Simulation summary

compound	space group	case	theory	remark	result
hydroxylated β-Ga2O3(010) (5.8 terminal OH/nm², 5.8 bridging OH/nm²)	-	surface Ga atom (bonded to 4 O; 3.4 Å below the surface's top heavy atom; one of 4 alike)	PBEsol ΔSCF on r2SCAN+rVV10 geometries	its lab check passed, but had no case like this	XPS chemical shift of Ga 2p3/2 from the substrate component 0.23 eV
amorphous In2O3	-	O atom (bonded to 3 In; 2.70 Å from the defect) at interstitial H (charge +1; as a hydroxyl; nearest metals In at 2.6 Å, In at 2.6 Å, In at 2.9 Å, In at 3.0 Å and In at 3.2 Å)	HSE06 on r2SCAN geometries	such values missed their lab check; a learned potential made the glass	C_Q(¹⁷O) 4.69 MHz
amorphous In-Ga-Zn oxide (In:Ga:Zn = 1:1:4)	-	O atom (bonded to 1 Ga and 3 Zn; 3.60 Å from the defect) at interstitial H (charge -1; as a hydroxyl; nearest metals Zn at 2.3 Å, In at 2.6 Å, Ga at 2.7 Å, In at 2.8 Å and Ga at 2.8 Å)	LAK on r2SCAN geometries	such values missed their lab check; a learned potential made the glass; it may ionize in a larger cell; metals trap two of the electrons, and in HSE06 such forms are almost never as stable as charge +1	C_Q(¹⁷O) 2.61 MHz
a-InGaZnO (In:Ga:Zn = 2:2:1) with one O atom replaced by F	-	site-averaged, Fermi level at the conduction band minimum (n-type limit), ½F2 and ½O2 references	HSE06 (relaxed in HSE06)	a learned potential made the glass; not checked against measurements; some sites trap no further electrons	formation energy of the defect in the +1 charge state -0.93 eV
a-SiO2	-	one He atom, most stable location in one simulation box, center-to-nearest-atom distance in undisturbed glass: 3.23 Å, shortest contact: He···O 3.23 Å	rev-vdW-DF2 on r2SCAN+rVV10 geometries	not checked against measurements; a learned potential made the glass	energy of solution from the gas phase (negative if energetically favourable) -0.06 eV
amorphous HfO2 with 6.7 OH per nm²	-	reaction [C4H9O3P]H* + HfI4 → [C4H9O3P]HfI3* + HI at a full inhibitor layer of butylphosphonic acid (bound by BuPO3H2 + OH* → PC4H10O3* + H2O; 3.3 per nm²), less one molecule per cell,, 1.19 nm² cell	rev-vdW-DF2//r2SCAN+rVV10	not checked against measurements; one patch of a glass that a learned potential made	saddle-point energy relative to the isolated reactants -0.39 eV; reaction barrier from the adsorbed state 0.88 eV; adsorbed-product state energy with respect to the isolated reactants -1.69 eV; reaction energy between isolated reactants and isolated products -1.00 eV
TiSi2	Fddd	interstitial S, most stable site, S takes a site of Si and pushes that atom out, S next to 5 Ti and 4 Si, host Si displaced off the lattice sites, S taken from S2 gas	r2SCAN+rVV10 on rescaled r2SCAN geometries	not checked against measurements	solution energy without ZPE correction 1.48 eV; solution energy including r2SCAN zero-point energy 1.50 eV
substitutional As at a site 1.4 Å below the Mo(100) surface	-	-	BEEF-vdW on rescaled rev-vdW-DF2 geometries	the same calculation in rev-vdW-DF2 missed its lab check on pure metals	substitutional impurity formation energy (μ_As set by gaseous AsH3 minus 3/2 H2, μ_Mo by bulk solid Mo) -0.11 eV; segregation energy E_seg with respect to the same type of site at a depth of 4.6 Å (negative if this site is favoured) -0.19 eV
the gas-phase dissociative ionization e⁻ + B(GeH3)Cl2 → BCl2⁺ + GeH3 + 2 e⁻	-	-	B2GP-PLYP-D3(BJ)//ωB97X-D3(BJ)	not checked against measurements	thermochemical threshold at 0 K 10.77 eV
reaction Ru(C6H6)(chd)* → Ru(chd)* + C6H6* on Ru/Si-terminated CsCl-type RuSi(110)	-	chd: 1,3-cyclohexadiene	rev-vdW-DF2	this method missed its lab check; only an estimate, as no saddle converged	activation energy (Ea) relative to the adsorbed reactant state 2.15 eV; transition-state energy relative to the gas-phase reactant 1.31 eV
AlMe2Cl adsorbed on InP(100)-(2×2), ending in P dimers with one H each	-	molecular adsorption, coverage 0.72 nm⁻²	r2SCAN+rVV10	not checked against measurements; counts from the monomer, though the vapour can be largely dimers; at best metastable, as a reacted form is lower in r2SCAN+rVV10	adsorption energy, defined as E(adsorbate/surface) − E(surface) − E(free adsorbate) -1.41 eV
CuAl2	I4/mcm	dissolved Rh, rich limits set by the pure elements or spontaneous vacancies, ignoring other compounds	RPBE on r2SCAN geometries	the same calculation in r2SCAN missed its lab check; this route is in doubt	equilibrium Ea for Al-vacancy-assisted diffusion from the ground-state site, Cu-rich 2.50 eV; equilibrium Ea for Al-vacancy-assisted diffusion from the ground-state site, Al-rich 3.41 eV
the reaction NH* → H* + N* on Rh(111) precovered with 7.9 NH per nm²	-	1.01 nm² cell	rev-vdW-DF2	not checked against measurements	ΔrE for separately adsorbed species 0.28 eV
atomic N adsorbed on Ru(0001) precovered with 11.8 F per nm²	-	1.02 nm² cell	r2SCAN+rVV10//rev-vdW-DF2	the same calculation in rev-vdW-DF2 missed its lab check on clean surfaces	E_f (vs. NH3(g), H2(g)) 0.93 eV; weakening of adsorption relative to the clean surface (positive if weaker) 1.31 eV
gas-phase DEA pathway of RuH2(PF3)3 with RuH2(PF3)2⁻ as the ionic fragment and PF3 as the neutral fragment	-	-	B2GP-PLYP-D3(BJ)//ωB97X-D3(BJ)	not checked against measurements	thermochemical threshold at 0 K -0.10 eV
clean (111) surface of aluminum	-	surface Al atom (bonded to 8 Al, and to O of the adsorbate; 0.3 Å above the adsorbate-free surface's top heavy atom) beside intact adsorbed acetylacetone (enol), adsorbed at an areal density of 0.91/nm²	r2SCAN on r2SCAN+rVV10 geometries	-	Bader atomic charge q(Al) in the electronic ground state 0.77 e; q_Bader(Al) with the core hole (hole charge included) -0.45 e